amorphous-phase InGaZnO4, O atom (bonded to 1 In, 1 Ga and 1 Zn; to 1 In, 1 Ga and 2 Zn without the defect; 2.51 Å from the defect) at an O vacancy (charge 0; the missing O was bonded to 3 In and 1 Ga; nearest metals In at 1.5 Å, In at 2.1 Å, Ga at 2.5 Å, In at 2.8 Å and Ga at 3.5 Å) / HSE06 on r2SCAN geometries (remark: such values missed their lab check; a learned potential made the glass) / C_Q(¹⁷O) 5.80 MHz